amorphous Te0.5S0.45Si0.05 was studied in r²SCAN+rVV10 (remark: a learned potential made the glass), where its mean Born charge (S) equals -1.27 e, its mean Born charge (Si) equals 2.86 e and its mean Born charge (Te) equals 0.87 e.

amorphous Si44H33N23 at 2.417 g/cm³ was studied in r²SCAN+rVV10 (remark: a learned potential made the glass), where its mean Born charge (H) equals -0.53 e, its mean Born charge (N) equals -2.86 e and its mean Born charge (Si) equals 1.88 e.

Within r²SCAN+rVV10, amorphous Si0.54Al0.46O1.77 (remark: a learned potential made the glass) is found to have a mean Born charge (Al) of 2.73 e, a mean Born charge (O) of -1.67 e and a mean Born charge (Si) of 3.16 e.

amorphous Si0.9Al0.1Ox was studied in r²SCAN+rVV10 (remark: a learned potential made the glass), where its mean Born charge (Al) equals 2.59 e, its mean Born charge (O) equals -1.60 e and its mean Born charge (Si) equals 3.19 e.

amorphous Si0.58B0.23P0.19O1.98 was studied in r²SCAN+rVV10 (remark: a learned potential made the glass), where its mean Born charge (B) equals 2.28 e, its mean Born charge (O) equals -1.55 e, its mean Born charge (P) equals 3.37 e and its mean Born charge (Si) equals 3.28 e.

amorphous Si0.71Mg0.29O1.71 was studied in r²SCAN+rVV10 (remark: a learned potential made the glass), where its mean Born charge (Mg) equals 2.02 e, its mean Born charge (O) equals -1.65 e and its mean Born charge (Si) equals 3.15 e.

amorphous Se0.57Ge0.43 was studied in r²SCAN+rVV10 (remark: a learned potential made the glass), where its mean Born charge (Ge) equals 2.29 e and its mean Born charge (Se) equals -1.73 e.

Within r²SCAN+rVV10, amorphous Zr0.75Al0.15Ta0.1O1.98 (remark: a learned potential made the glass) is found to have a mean Born charge (Al) of 3.12 e, a mean Born charge (O) of -2.47 e, a mean Born charge (Ta) of 5.86 e and a mean Born charge (Zr) of 5.11 e.

Within r²SCAN+rVV10, amorphous In0.74Si0.26O1.63 (remark: a learned potential made the glass) is found to have a mean Born charge (In) of 3.25 e, a mean Born charge (O) of -1.99 e and a mean Born charge (Si) of 3.26 e.

amorphous Si0.68Ca0.32O1.68 was studied in r²SCAN+rVV10 (remark: a learned potential made the glass), where its mean Born charge (Ca) equals 2.34 e, its mean Born charge (O) equals -1.72 e and its mean Born charge (Si) equals 3.14 e.

Within r²SCAN+rVV10, amorphous Se0.63As0.37 (remark: a learned potential made the glass) is found to have a mean Born charge (As) of 1.70 e and a mean Born charge (Se) of -1.00 e.

amorphous Te0.44Ga0.3Se0.16Ge0.1 was studied in r²SCAN+rVV10 (remark: a learned potential made the glass), where its mean Born charge (Ga) equals 2.47 e, its mean Born charge (Ge) equals 2.03 e, its mean Born charge (Se) equals -2.00 e and its mean Born charge (Te) equals -1.39 e.

amorphous Ti0.63Si0.24La0.13O1.94 was studied in r²SCAN+rVV10 (remark: a learned potential made the glass), where its mean Born charge (La) equals 4.43 e, its mean Born charge (O) equals -2.32 e, its mean Born charge (Si) equals 3.78 e and its mean Born charge (Ti) equals 4.77 e.

Within r²SCAN+rVV10, amorphous Zr0.36Hf0.26Al0.23Y0.15O1.81 (remark: a learned potential made the glass) is found to have a mean Born charge (Al) of 2.94 e, a mean Born charge (Hf) of 4.90 e, a mean Born charge (O) of -2.38 e, a mean Born charge (Y) of 3.88 e and a mean Born charge (Zr) of 4.89 e.

Within r²SCAN+rVV10, amorphous Ta0.72Si0.21Ti0.07O2.36 (remark: a learned potential made the glass) is found to have a mean Born charge (O) of -2.32 e, a mean Born charge (Si) of 4.05 e, a mean Born charge (Ta) of 5.96 e and a mean Born charge (Ti) of 4.73 e.

amorphous Hf0.61Zr0.32Y0.07O1.96 was studied in r²SCAN+rVV10 (remark: a learned potential made the glass), where its mean Born charge (Hf) equals 5.01 e, its mean Born charge (O) equals -2.53 e, its mean Born charge (Y) equals 3.99 e and its mean Born charge (Zr) equals 5.12 e.

amorphous Ta0.58Y0.34Zr0.08O2.12 was studied in r²SCAN+rVV10 (remark: a learned potential made the glass), where its mean Born charge (O) equals -2.41 e, its mean Born charge (Ta) equals 5.69 e, its mean Born charge (Y) equals 4.10 e and its mean Born charge (Zr) equals 5.29 e.

amorphous Se0.49Ge0.4Ga0.11 was studied in r²SCAN+rVV10 (remark: a learned potential made the glass), where its mean Born charge (Ga) equals 2.60 e, its mean Born charge (Ge) equals 1.76 e and its mean Born charge (Se) equals -2.06 e.

amorphous As31Sb26S25Se18 was studied in r²SCAN+rVV10 (remark: a learned potential made the glass), where its mean Born charge (As) equals 0.44 e, its mean Born charge (S) equals -2.17 e, its mean Born charge (Sb) equals 2.95 e and its mean Born charge (Se) equals -1.72 e.

amorphous zirconium aluminum hafnium oxynitride (Zr0.42Al0.3Hf0.28O1.586N0.176) was studied in r²SCAN+rVV10 (remark: a learned potential made the glass), where its mean Born charge (Al) equals 3.01 e, its mean Born charge (Hf) equals 4.95 e, its mean Born charge (N) equals -2.98 e, its mean Born charge (O) equals -2.43 e and its mean Born charge (Zr) equals 4.99 e.

Within r²SCAN+rVV10, amorphous silicon aluminum oxynitride (Si0.73Al0.27O0.525N0.893) (remark: a learned potential made the glass) is found to have a mean Born charge (Al) of 2.85 e, a mean Born charge (N) of -2.32 e, a mean Born charge (O) of -1.96 e and a mean Born charge (Si) of 3.21 e.

amorphous La0.76Ba0.18Hf0.06Ox was studied in r²SCAN+rVV10 (remark: a learned potential made the glass), where its mean Born charge (Ba) equals 2.72 e, its mean Born charge (Hf) equals 4.50 e, its mean Born charge (La) equals 4.00 e and its mean Born charge (O) equals -2.64 e.

Within r²SCAN+rVV10, amorphous hafnium zirconium oxide (Hf0.62Zr0.38O2) (remark: a learned potential made the glass) is found to have a mean Born charge (Hf) of 5.04 e, a mean Born charge (O) of -2.54 e and a mean Born charge (Zr) of 5.13 e.

Within r²SCAN+rVV10, amorphous aluminum calcium silicon oxynitride (Al0.66Ca0.2Si0.14O1.125N0.23) (remark: a learned potential made the glass) is found to have a mean Born charge (Al) of 2.62 e, a mean Born charge (Ca) of 2.39 e, a mean Born charge (N) of -2.17 e, a mean Born charge (O) of -1.89 e and a mean Born charge (Si) of 3.02 e.

Within r²SCAN+rVV10, amorphous Zr77Al23 oxide (remark: a learned potential made the glass) is found to have a mean Born charge (Al) of 3.02 e, a mean Born charge (O) of -2.45 e and a mean Born charge (Zr) of 5.10 e.

Within r²SCAN+rVV10, amorphous Si0.5K0.29B0.21O1.46 (remark: a learned potential made the glass) is found to have a mean Born charge (B) of 1.96 e, a mean Born charge (K) of 1.17 e, a mean Born charge (O) of -1.55 e and a mean Born charge (Si) of 3.04 e.

Within r²SCAN+rVV10, amorphous Hf0.39Al0.34Si0.27O1.83 (remark: a learned potential made the glass) is found to have a mean Born charge (Al) of 2.92 e, a mean Born charge (Hf) of 4.63 e, a mean Born charge (O) of -2.03 e and a mean Born charge (Si) of 3.41 e.

amorphous B0.6Al0.4Ox was studied in r²SCAN+rVV10 (remark: a learned potential made the glass), where its mean Born charge (Al) equals 2.79 e, its mean Born charge (B) equals 2.23 e and its mean Born charge (O) equals -1.63 e.

Within r²SCAN+rVV10, amorphous Al0.51Hf0.26Y0.23O1.63 (remark: a learned potential made the glass) is found to have a mean Born charge (Al) of 2.83 e, a mean Born charge (Hf) of 4.61 e, a mean Born charge (O) of -2.15 e and a mean Born charge (Y) of 3.72 e.

amorphous Zn0.31Mg0.3In0.29Ga0.1O1.2 was studied in r²SCAN+rVV10 (remark: a learned potential made the glass), where its mean Born charge (Ga) equals 2.83 e, its mean Born charge (In) equals 3.11 e, its mean Born charge (Mg) equals 2.02 e, its mean Born charge (O) equals -2.04 e and its mean Born charge (Zn) equals 2.06 e.

Within r²SCAN+rVV10, amorphous Sn0.44Al0.3Si0.14In0.12O1.79 (remark: a learned potential made the glass) is found to have a mean Born charge (Al) of 2.92 e, a mean Born charge (In) of 3.35 e, a mean Born charge (O) of -1.95 e, a mean Born charge (Si) of 3.30 e and a mean Born charge (Sn) of 3.99 e.

Within r²SCAN+rVV10, amorphous aluminum lanthanum boron oxynitride (Al0.79La0.14B0.07O1.286N0.143) (remark: a learned potential made the glass) is found to have a mean Born charge (Al) of 2.71 e, a mean Born charge (B) of 2.03 e, a mean Born charge (La) of 3.93 e, a mean Born charge (N) of -2.18 e and a mean Born charge (O) of -1.96 e.